DFT results

| Formula | Symmetry | System | Theory | Remark | Theoretical bandgap energy [eV] | lab value |
|---|---|---|---|---|---|---|
| ordered W0.5Mo0.5O3 | P4/nmm | - | DFT-PBE | - | 0.18 | - |
| B8 Fe1 Mg3 | Cmmm | +1.5% biaxial strain in the (001) plane | DFT-r2SCAN | - | 0.00 | - |
| Ag1 Cl6 Cs2 Y1 | Fm-3m | - | DFT-r2SCAN | - | 4.45 | - |
| S4 Sn1 V1 | P3m1 | - | DFT-HSE06 | - | 0.27 | - |
| F3 Li1 Na2 | P-3m1 | -2% biaxial strain in the (0001) plane | GW (G0W0 from PBE) | - | 10.99 | - |
| AlB3N2P2 | R3m | at 3 GPa | GFN1-xTB (tight binding) | - | 0.21 | - |
| Fe1 Nb1 O4 | Cmmm | spins ferromagnetic | LAK | - | 0.99 | Fe1 Nb1 O4 (phase not stated): band gap 2.05 eV (indirect, photoelectrolysis quantum efficiency) |
| Ga1 Se1 Te1 Tl1 | Fmmm | -1.6% uniaxial strain along [100] | HSE06@PBE | doubtful: the k-points may have missed a band edge, or a crossing of bands | 0.61 | - |